DFT results

Task: estimate the LAK on r2SCAN geometries result for a Ga atom (bonded to 5 O at 1.83 to 2.23 Å) in InGaZnO4 quenched into the amorphous state at 3 K ps⁻¹ (defect-free, quenched sample 7) (remark: such values missed their lab check; a learned potential made the glass).
Answer: ⁷¹Ga quadrupole coupling constant (C_Q) -23.0 MHz